| crystal | system | functional | remark | Gibbs energy barrier at 25 °C (largest rise from the reactants or any minimum reached first) [kJ/mol] |
|---|---|---|---|---|
| cleavage of the Ge-Ge linkage in the Ge cluster model GeH$_2$(OH)-GeH$_3$ by aqueous F⁻ together with NH$_4$⁺ | 3 additional explicit water molecules, 1 M preassociated etchant, direct pathway without an adduct, not the lowest pathway found | LC-ωPBE-D3(BJ)/SMD//B3LYP-D4 | this method missed its lab check; ωB97M-V's barriers for Ge and SiGe are far above those from measured etch rates | 138.9 |